Simulation summary

Q: What does r2SCAN+rVV10 give for amorphous indium-arsenic-tellurium-selenium (8 at.% In, 20 at.% As, 26 at.% Te and 46 at.% Se) (remark: a learned potential made the glass)?
A: The vibrational specific heat (harmonic, T = 100 K) is 0.201 J/g·K, the vibrational specific heat (harmonic, T = 150 K) is 0.231 J/g·K, the vibrational specific heat (harmonic, T = 200 K) is 0.245 J/g·K, the vibrational specific heat (harmonic, T = 250 K) is 0.252 J/g·K, the vibrational specific heat (harmonic, T = 300 K) is 0.256 J/g·K and the vibrational specific heat (harmonic, T = 400 K) is 0.261 J/g·K.

Q: What does r2SCAN+rVV10 give for amorphous germanium-tellurium-selenium (11 at.% Ge, 71 at.% Te and 18 at.% Se) (remark: a learned potential made the glass; this method failed its lab check; its conductivities tend to be low)?
A: The Allen–Feldman κ at 100 K is 0.121 W/(m·K), the Allen–Feldman κ at 150 K is 0.125 W/(m·K), the Allen–Feldman κ at 200 K is 0.127 W/(m·K), the Allen–Feldman κ at 250 K is 0.127 W/(m·K), the Allen–Feldman κ at 400 K is 0.128 W/(m·K) and the Allen–Feldman κ at 500 K is 0.128 W/(m·K).

Q: What does r2SCAN+rVV10 give for amorphous Ta43Si25Zr19Al13 oxide (remark: a learned potential made the glass)?
A: The mass density is 5.377 g/cm^3, the elastic modulus is 82.581 GPa, the mean cationic coordination number ⟨CN⟩ is 5.068, the mean bond length is 1.903 Å and the per-atom formation energy is -3.118 eV/atom.

Q: What does r2SCAN+rVV10 give for amorphous Lu-doped HfO₂ (17 cation % Lu) (remark: a learned potential made the glass; this method failed its lab check; its conductivities tend to be low)?
A: The κ_AF(300 K) is 0.807 W/(m·K) and the thermal diffusivity α at 300 K is 0.321 mm²/s.

Q: What does r2SCAN+rVV10 give for amorphous Ge30Se48Te22 (remark: a learned potential made the glass; this method failed its lab check; its conductivities tend to be low)?
A: The Allen–Feldman κ at 100 K is 0.120 W/(m·K), the Allen–Feldman κ at 150 K is 0.126 W/(m·K), the Allen–Feldman κ at 200 K is 0.129 W/(m·K), the Allen–Feldman κ at 250 K is 0.131 W/(m·K), the Allen–Feldman κ at 400 K is 0.133 W/(m·K) and the Allen–Feldman κ at 500 K is 0.133 W/(m·K).

Task: estimate the r2SCAN+rVV10 result for amorphous arsenic-selenium (8 at.% As and 92 at.% Se) (remark: a learned potential made the glass; this method failed its lab check; its conductivities tend to be low).
Answer: κ_AF(300 K) 0.129 W/(m·K) and thermal diffusivity α at 300 K 0.101 mm²/s

Task: estimate the r2SCAN+rVV10 result for amorphous Zn-Mg-Al-O (cation ratio Zn:Mg:Al = 54:27:19) (remark: a learned potential made the glass).
Answer: vibrational specific heat (harmonic, T = 100 K) 0.249 J/g·K, vibrational specific heat (harmonic, T = 150 K) 0.377 J/g·K, vibrational specific heat (harmonic, T = 200 K) 0.478 J/g·K, vibrational specific heat (harmonic, T = 250 K) 0.554 J/g·K, vibrational specific heat (harmonic, T = 300 K) 0.609 J/g·K and vibrational specific heat (harmonic, T = 400 K) 0.681 J/g·K

Task: estimate the r2SCAN with HSE06's shift result for amorphous Bi58Hf24Ta18 oxide (remark: a learned potential made the glass).
Answer: calculated Tauc bandgap E_g 3.647 eV and n at 633 nm 2.256

Q: What does r2SCAN+rVV10 give for amorphous germanium-arsenic-selenium-sulfur (18 at.% Ge, 32 at.% As, 31 at.% Se and 19 at.% S) (remark: a learned potential made the glass; this method failed its lab check; its conductivities tend to be low)?
A: The κ_AF(300 K) is 0.159 W/(m·K) and the thermal diffusivity α at 300 K is 0.115 mm²/s.

Q: What does r2SCAN give for amorphous Si₂₂.₆Mg₁₂.₁Sr₅B₂.₁O₄₃.₆N₁₄.₅ (remark: a learned potential made the glass)?
A: The zero-frequency dielectric constant is 8.094.

Task: estimate the r2SCAN+rVV10 result for amorphous Sn53Ga38Zn9 oxide (remark: a learned potential made the glass).
Answer: Cahill-Watson-Pohl minimum thermal conductivity at T = 300 K 1.0 W/(m·K), Cahill-Pohl lower limit to the thermal conductivity at high T 1.2 W/(m·K), v_L 5.48 km/s and transverse elastic wave velocity 2.80 km/s

Q: What does r2SCAN+rVV10 give for amorphous As31Se58Te11 (remark: a learned potential made the glass)?
A: The average BEC of As is 1.77 e, the average BEC of Se is -1.08 e and the average BEC of Te is 0.79 e.

Q: What does r2SCAN+rVV10 give for amorphous germanium-arsenic-tellurium (11 at.% Ge, 16 at.% As and 73 at.% Te) (remark: a learned potential made the glass; this method failed its lab check; its conductivities tend to be low)?
A: The Allen–Feldman κ at 600 K is 0.131 W/(m·K).

Task: estimate the r2SCAN+rVV10 result for amorphous arsenic-antimony-selenium-sulfur (13 at.% As, 20 at.% Sb, 56 at.% Se and 11 at.% S) (remark: a learned potential made the glass; its conductivities tend to be high).
Answer: Cahill-Watson-Pohl minimum thermal conductivity at T = 300 K 0.27 W/(m·K), Cahill-Pohl lower limit to the thermal conductivity at high T 0.28 W/(m·K), v_L 2.28 km/s and transverse elastic wave velocity 1.21 km/s

Task: estimate the r2SCAN+rVV10 result for amorphous germanium-tellurium-selenium-sulfur (37 at.% Ge, 30 at.% Te, 14 at.% Se and 19 at.% S) (remark: a learned potential made the glass).
Answer: average BEC of Ge 2.23 e, average BEC of S -1.86 e, average BEC of Se -1.54 e and average BEC of Te -0.89 e

Task: estimate the r2SCAN+rVV10 result for amorphous IGTO (Ga:In:Sn = 50:27:23) (remark: a learned potential made the glass).
Answer: average BEC of Ga 3.02 e, average BEC of In 3.31 e, average BEC of O -2.07 e and average BEC of Sn 4.01 e